potassium triborate (Cc) was studied in DD-r2SCANH, where its difference between the lowest direct and fundamental band gaps (E_dir − E_g) in DD-r2SCANH equals 0.00 eV.
Within DD-r2SCANH with spin-orbit coupling, Sr2CaBr6 (P21/c) is found to have a difference between the lowest direct and fundamental band gaps (E_dir − E_g) in DD-r2SCANH of 0.00 eV.